DFT results

compound; symmetry; theory; result; experimental value
TaSbO5; Cc; PBE; "mass density 7.415 g/cm^3; mean NN distance 1.943 Å; lattice constant a 13.07 Å; unit-cell parameter b 4.882 Å; c-axis length 5.515 Å; β angle of the conventional unit cell 103.1 °"; -
rubidium tungsten oxide (RbW2O6); Fd-3m, #227; PBEsol; "mass density 6.630 g/cm^3; mean NN distance 2.076 Å; lattice constant a 10.32 Å; avg. distance from Rb to its 6 NNs 3.244 Å"; -
HfZr2Si3N8; P1, #1; PBEsol; "mass density 5.700 g/cm^3; mean NN distance 1.807 Å; lattice constant a 5.726 Å; unit-cell parameter b 5.751 Å; c-axis length 5.755 Å; avg. distance from Zr to its 4 NNs 2.100 Å"; -
BaCaPb2Ti4O12; Amm2, #38; PBE; "mass density 5.873 g/cm^3; mean NN distance 1.991 Å; lattice constant a 7.675 Å; unit-cell parameter b 7.661 Å; c-axis length 9.380 Å; avg. distance from Ba to its 8 NNs 2.767 Å"; -
Cs2CdClF3; Immm, #71; PBE; "mass density 4.278 g/cm^3; mean NN distance 2.508 Å; lattice constant a 4.639 Å; unit-cell parameter b 5.192 Å; c-axis length 15.17 Å; average nearest-neighbor distance for chlorine atoms 2.596 Å"; -
HgMgZnSe3; P1; PBEsol; "mass density 5.678 g/cm^3; mean NN distance 2.498 Å; avg. distance from Zn to its 4 NNs 2.456 Å; avg. distance from Mg to its 4 NNs 2.565 Å"; -
ZnAlInSe4; I-4; PBE; "mass density 4.691 g/cm^3; mean NN distance 2.471 Å; lattice constant a 5.642 Å; c-axis length 11.63 Å; avg. distance from In to its 4 NNs 2.634 Å; avg. distance from Al to its 4 NNs 2.431 Å"; -
rubidium mercury oxide (Rb2HgO2); Fmmm, #69; PBEsol; "mass density 5.562 g/cm^3; mean NN distance 2.287 Å; avg. distance from Rb to its 5 NNs 2.901 Å"; -
tungsten ruthenium iridium oxide (WRuIr2O8); P2/m, #10; PBE; "mass density 9.954 g/cm^3; mean NN distance 1.972 Å; lattice constant a 4.624 Å; unit-cell parameter b 3.107 Å; c-axis length 9.261 Å; β angle of the conventional unit cell 90.83 °"; -
L12 CuNi3; -; PBEsol; "mass density 9.399 g/cm^3; mean NN distance 2.464 Å; lattice constant a 3.485 Å; avg. distance from Ni to its 12 NNs 2.464 Å; avg. distance from Cu to its 12 NNs 2.464 Å"; -
Cs2PbGeCl6; Fm-3m, #225; PBEsol; "mass density 3.971 g/cm^3; mean NN distance 2.868 Å; lattice constant a 10.82 Å; avg. distance from Ge to its 3 NNs 2.602 Å; avg. distance from Pb to its 3 NNs 2.811 Å"; -
SnSi2N4; Pm, #6; r2SCAN; "mass density 4.545 g/cm^3; mean NN distance 1.790 Å; lattice constant a 7.816 Å; unit-cell parameter b 3.063 Å; c-axis length 7.906 Å; β angle of the conventional unit cell 116.9 °"; -
Ge6Si3C; Cm, #8; LDA; "mass density 4.637 g/cm^3; mean NN distance 2.222 Å; lattice constant a 19.68 Å; unit-cell parameter b 3.772 Å; c-axis length 5.331 Å; β angle of the conventional unit cell 105.6 °"; -
Si2GeO6; C2, #5; PBE; "mass density 3.045 g/cm^3; mean NN distance 1.645 Å; lattice constant a 8.803 Å; unit-cell parameter b 4.998 Å; c-axis length 5.572 Å; β angle of the conventional unit cell 90.66 °"; -
PtPdNi2Si3Ge; Pm, #6; PBEsol; "mass density 8.804 g/cm^3; mean NN distance 2.342 Å; lattice constant a 5.396 Å; unit-cell parameter b 3.439 Å; c-axis length 5.851 Å; β angle of the conventional unit cell 90.05 °"; -
ordered W0.5Mo0.5S2; P-6m2, #187; PBE+D3(BJ); "mass density 6.512 g/cm^3; mean NN distance 2.403 Å; lattice constant a 3.151 Å; c-axis length 12.10 Å; avg. distance from S to its 3 NNs 2.403 Å"; -
C14 SrMg2; P63/mmc, #194; PBE; "mass density 2.405 g/cm^3; mean NN distance 3.368 Å; lattice constant a 6.482 Å; c-axis length 10.34 Å; avg. distance from Sr to its 16 NNs 3.813 Å"; a = 6.439, c = 10.494 Å (MgZn2 type (C14))
TaAsP; Cm, #8; PBEsol; "mass density 9.533 g/cm^3; mean NN distance 2.513 Å; lattice constant a 9.106 Å; unit-cell parameter b 3.316 Å; c-axis length 13.34 Å; β angle of the conventional unit cell 96.88 °"; -
Y2AlGaO6; R3; PBEsol; "mass density 5.807 g/cm^3; mean NN distance 1.967 Å; lattice constant a 5.335 Å; c-axis length 12.89 Å; avg. distance from Y to its 6 NNs 2.345 Å"; -
Li4SiGe3O10; P1, #1; LDA; "mass density 3.382 g/cm^3; mean NN distance 1.731 Å; lattice constant a 4.853 Å; unit-cell parameter b 5.842 Å; c-axis length 8.055 Å; avg. distance from Si to its 4 NNs 1.633 Å"; Li2(Si0.25Ge0.75)2O5 (alloy, orthorhombic, Aem2): density 3.3 g/cm³ (single crystal, directly measured density)
In2Al2As2SbP; Pm, #6; PBE; "mass density 4.476 g/cm^3; mean NN distance 2.524 Å; lattice constant a 6.012 Å; unit-cell parameter b 4.251 Å; c-axis length 8.510 Å; β angle of the conventional unit cell 90.31 °"; -
intermetallic FeNi2LiAl2; Pm, #6; PBE; "mass density 5.381 g/cm^3; mean NN distance 2.458 Å; lattice constant a 6.792 Å; unit-cell parameter b 2.756 Å; c-axis length 8.384 Å; β angle of the conventional unit cell 112.9 °"; -
Ge3Sn; Pmn21; PBEsol; "mass density 5.455 g/cm^3; mean NN distance 2.500 Å; lattice constant a 4.149 Å; unit-cell parameter b 6.857 Å; c-axis length 7.201 Å; avg. distance from Sn to its 4 NNs 2.629 Å"; -
sodium silver lithium selenide (Na3AgLi4Se4); P-43m, #215; PBE; "mass density 3.253 g/cm^3; mean NN distance 2.771 Å; lattice constant a 6.429 Å; avg. distance from Na to its 4 NNs 2.796 Å; avg. distance from Ag to its 4 NNs 2.747 Å"; -